PET-OMat-S (machine-learned potential) gives monoclinic Al₃Ga₃S₆Te₂Se (space group Cm) a formation enthalpy of -0.71 eV/atom.
HSE06 predicts that tetragonal MgCd₄S₃Te₂ (space group I4̄m2) has a formation enthalpy of -0.77 eV/atom.
PET-OMat-S (machine-learned potential) predicts that orthorhombic IrNi₆Cu₅ (space group Immm) has a formation enthalpy of 0.04 eV/atom.
r2SCAN gives orthorhombic SrInSn₄ (space group Immm) (remark: doubtful: it includes the strain energy of another functional's geometry) a formation enthalpy of -0.26 eV/atom.
vdW-DF-C09 predicts that tetragonal CoSn₂ (space group I4/mcm) (remark: doubtful: it includes the strain energy of another functional's geometry) has a formation enthalpy of -0.07 eV/atom.
r2SCAN gives monoclinic Y₃Ag₈ (space group C2/m) a formation enthalpy of -0.22 eV/atom.
PET-OMat-S (machine-learned potential) predicts that orthorhombic Cr₂Co₂NiPt₃ (space group Fmmm) has a formation enthalpy of -0.12 eV/atom.
SevenNet-l3i5 (machine-learned potential) predicts that monoclinic Si₃Te₄ (space group C2/m) has a formation enthalpy of 0.17 eV/atom.
r2SCAN gives VSn2PtS8 (space group Cm) (remark: doubtful: it includes the strain energy of another functional's geometry) a formation enthalpy of -0.59 eV/atom.
MS2 predicts that hexagonal TaVSi (space group P6̄2m) (remark: doubtful: it includes the strain energy of another functional's geometry) has a formation enthalpy of -0.50 eV/atom.
PBEsol predicts that trigonal Pt₃Bi₄Te₂ (space group P31m) has a formation enthalpy of -0.29 eV/atom.
optPBE-vdW predicts that tetragonal Pt₂Ni₃Al₅ (space group P4/mmm) (remark: doubtful: it includes the strain energy of another functional's geometry) has a formation enthalpy of -0.75 eV/atom.